Calculated properties

BiAgBaS3 (space group P2_1/m) by HSE06 → ε<sub>∞</sub> 7.11, refr. index 2.67, birefringence Δn 0.389, electronic zero-frequency reflectivity R(0) 0.207, electronic polarizability α<sub>e</sub> 24.8 Å³ per formula unit
Pd4Pt5Cu2 (space group C2/m), Pd 3d core level, reference: palladium, in space group 225 by r2SCAN → core-electron binding energy (CEBE) measured from the Fermi level 335.41 eV, core-level ΔE<sub>b</sub> 0.33 eV, initial-state core-level shift 0.15 eV, final-state screening contribution to the chemical shift 0.18 eV
orthorhombic OsB2 (space group Pmmn), electrons by r²SCAN with spin–orbit coupling (remark: The undoped crystal's own electrons and holes change the coefficient by 10 μV/K or more up to 10²¹ per cm³ at 300 K, up to 10²¹ at 600 K and up to 10²¹ at 900 K, and the second set's often at heavier doping and lower temperature too. Those values hang on the overlap, and on giving electrons and holes the same relaxation time. r2SCAN can close a real gap. HSE06 gives these bands no gap) → maximum power factor divided by relaxation time at room temperature 0.28 ×10¹⁰ W/(m K² s), maximum power factor divided by relaxation time at 600 K 1.0 ×10¹⁰ W/(m K² s), maximum power factor divided by relaxation time at 900 K 1.9 ×10¹⁰ W/(m K² s)
RbGd2CuSe4 (space group Cmcm) by r²SCAN+rVV10 and PBEsol → band center of the strongest IR absorption 166 cm^-1, IR intensity of the most intense mode 399 km/mol, total integrated IR intensity 1642 km/mol, highest polar LO phonon frequency 213 cm^-1
GaMg<sub>2</sub>CuS<sub>4</sub> (space group I-42m, No. 121) by HSE06 → ε<sub>∞</sub> 4.85, refr. index 2.20, birefringence Δn 0.068, electronic zero-frequency reflectivity R(0) 0.141, electronic polarizability α<sub>e</sub> 22.1 Å³ per formula unit
Na<sub>2</sub>SO<sub>3</sub> (space group P-3, No. 147) by r2SCAN → average phonon frequency of the Na atoms 181 cm^-1, average phonon frequency of the S atoms 513 cm^-1, average phonon frequency of the O atoms 429 cm^-1
FeB-type YNi (space group Pnma) by r2SCAN → % change in a per 1% change in cell volume 0.42, percentage b-axis strain at 1% volumetric strain 0.15, % change in c per 1% change in cell volume 0.43
CdK<sub>2</sub>P<sub>2</sub>O<sub>7</sub> (space group C2/c, No. 15), p-type carriers by r²SCAN with spin–orbit coupling → thermoelectric power at room temperature and a carrier density of 1e+18 cm⁻³ 632 μV K⁻¹, thermoelectric power at room temperature and a carrier density of 1e+19 cm⁻³ 435 μV K⁻¹, thermoelectric power at room temperature and a carrier density of 1e+20 cm⁻³ 247 μV K⁻¹, thermoelectric power at room temperature and a carrier density of 1e+21 cm⁻³ 110 μV K⁻¹